Calculated properties

CdO (Fm-3m), P substituting for O, 1 in 16 by HSEsol (remark: doubtful) → net magnetic moment of the simulation cell (spin only) 0.250 Bohr magnetons, maximum spin magnetic moment on a single atom 0.044 Bohr magnetons
CdMg2O12Sn4Zn (Pm) by SevenNet-0 (machine-learned potential) → maximum zone-centre vibrational frequency of the computational cell 661.1 1/cm